First-principles data

With r2SCAN+rVV10, we obtain for the reaction HfCl4 → HfCl3* + Cl* at a full inhibitor layer of butanethiol (bound by BuSH → C4H9S* + ½ H2; 6.1 per nm²) on clean (111) surface of copper (1.48 nm² supercell) (remark: an inhibitor lifts off the surface, over an unknown barrier; includes a rearrangement of the surface; the inhibitors move aside, over an unknown barrier) a QTAIM charge of the reacting Cu atom at the transition state of 0.03 e, a QTAIM charge of the reacting Hf atom at the transition state of 2.30 e and a QTAIM charge of the reacting Cl atom at the transition state of -0.61 e.
With r2SCAN+rVV10, we obtain for the ligand transfer O* + SF4 → O-SF3* + F*, which hands F to a top Cu atom (originally bonded to 1 O) on pristine Cu2O(111) surface (1.24 nm² surface cell) a Bader atomic charge of the reacting copper atom in the transition-state structure of 0.62 e, a Bader atomic charge of the reacting oxygen atom in the transition-state structure of -1.03 e, a Bader atomic charge of the reacting sulfur atom in the transition-state structure of 2.21 e and a Bader atomic charge of the reacting fluorine atom in the transition-state structure of -0.62 e.